First-principles data

Crystal, System, Functional, Remark, Quadrupole coupling C_Q of ¹⁷O [MHz], Field-gradient asymmetry η
a-Ga2O3, "O atom (bonded to 3 Ga at 1.83 to 2.00 Å), undefected host, quenched structure no. 4", r2SCAN, such values missed their lab check; a learned potential made the glass, 6.13, 0.45